{"formula": "Ac4AsP3", "sg": "Pm-3m, no. 221", "xc": "r²SCANh", "calculated least direct gap [eV]": 0.75, "density [g/cm³]": 6.99}
{"formula": "TiZr2Cr2O12", "sg": "P-1, no. 2", "xc": "HSE", "calculated least direct gap [eV]": 3.55}
{"formula": "VTi2O5", "sg": "C2/c, no. 15", "xc": "r²SCAN+U", "calculated least direct gap [eV]": 0.63}
{"formula": "diaspore (aluminum oxyhydroxide)", "sg": "Pnma, no. 62", "xc": "HSE", "calculated least direct gap [eV]": 7.63}